Calculated properties

1. AcOF (actinium oxyfluoride) (space group F4̄3m): r2SCAN density 8.25 g/cm³, energy above competing phases 39 meV/atom, cohesive energy 6.51 eV/atom [measured: AcOF (Fm-3m): density = 8.28 g/cm³ (298 K)]